LaTa7O19 (space group P-6c2) by HSE06 hybrid DFT => theoretical minimum direct band gap 4.73 eV, theoretical electronic band gap Eg with SOC included 4.59 eV
CdZn2Sn3N6 (space group I-42d) by r²SCAN+rVV10 (remark: with spin-orbit coupling) => energy relative to competing phases 52 meV/atom
ordered Sc0.25Al0.75N (space group P3m1) by HSE06 hybrid DFT => net magnetization 0.00 μB/atom
BaPdIn2 (space group Cmcm), (130) surface by r2SCAN meta-GGA => surface energy 0.67 J/m²
NiBi2 (space group P63/mmc) by OFR2 => V/N 24.0 Å³ per atom
CeYN2 (space group R-3m) by r2SCAN meta-GGA => bulk modulus B0 143 GPa
Ta3Be2Si (space group Pnma), (102) surface by r2SCAN meta-GGA => surface energy 3.07 J/m²
PdS2O7 (space group Cmcm) by r²SCAN+rVV10 => G 15 GPa, Young's modulus 35 GPa